First-principles data

compound, symmetry, case, theory, remark, result
B2 PdCu, Pm-3m, "Si substituting for Cu, 12.5% Si", DFT-HSE06, -, density of states within about 0.4 eV of the Fermi level 0.169 states/eV per atom
tetragonal lanthanum copper iridium germanide (LaCuIrGe₂), I4̄m2, "Co_Ir, site fraction 1/5", DFT-r2SCAN, -, density of states within about 0.4 eV of the Fermi level 0.568 states/eV per atom; spin polarisation near the Fermi level -3.03 %; net spin moment of the cell 1.677 μB; largest spin moment on one atom 1.693 μB
tetragonal intermetallic LaY₁₄Zr, P4/mmm, "Zrᵢ⁰, supercell size: 32 atoms", DFT-r2SCAN, -, density of states within about 0.4 eV of the Fermi level 1.414 states/eV per atom
trigonal Al₃N₂As, P3m1, "Liᵢ⁰, supercell size: 36 atoms", r2SCAN+SOC, -, density of states within about 0.4 eV of the Fermi level 0.096 states/eV per atom
tetragonal strontium tantalum oxide (Sr₃Ta₂O₇), I4/mmm, "Vac_O⁰ (site 3 of 3), supercell size: 24 atoms", DFT-r2SCAN, -, density of states within about 0.4 eV of the Fermi level 0.293 states/eV per atom
AuSn3Te4, R3m, -, vdW-DF3-opt1, -, density of states within about 0.4 eV of the Fermi level 0.388 states/eV per atom
trigonal scandium silicide (Sc₃Si₅), P31m, "Vac_Si⁰ (6-fold site), supercell size: 24 atoms", DFT-HSE06, -, density of states within about 0.4 eV of the Fermi level 0.265 states/eV per atom
NbS2, R-3m, -, SCAN+rVV10, -, density of states within about 0.4 eV of the Fermi level 0.506 states/eV per atom
β-Yb₂Si₂O₇, -, "N_O (site 1 of 3), 14.3% N doping", DFT-r2SCAN, doubtful, density of states within about 0.4 eV of the Fermi level 2.324 states/eV per atom
PdAuSn4, P4/mmm, "Cd substituting for Sn, 25% Cd", r2SCAN+SOC, -, density of states within about 0.4 eV of the Fermi level 0.344 states/eV per atom
tetragonal palladium zinc phosphide (Pd₅ZnP), P4/mmm, "As_P, site fraction 1/4", vdW-DF2, -, density of states within about 0.4 eV of the Fermi level 0.466 states/eV per atom
orthorhombic intermetallic CrIr₅, Amm2, -, DFT-r2SCAN, -, density of states within about 0.4 eV of the Fermi level 0.893 states/eV per atom
Mo9NiSi6, C2, -, DFT (LDA), -, density of states within about 0.4 eV of the Fermi level 0.616 states/eV per atom
trigonal intermetallic ZrRh₃Zn₂, P3̄m1, "Zn_Zr⁰, supercell size: 36 atoms", DFT-r2SCAN, -, density of states within about 0.4 eV of the Fermi level 0.375 states/eV per atom
tetragonal calcium yttrium palladium silicide (CaYPd₅Si₂), P4/mmm, -, TM, -, density of states within about 0.4 eV of the Fermi level 0.461 states/eV per atom
cubic intermetallic HfIr₂Zn, Fm3̄m, "Li_Zn, site fraction 1/8", DFT-PBEsol, doubtful, density of states within about 0.4 eV of the Fermi level 0.190 states/eV per atom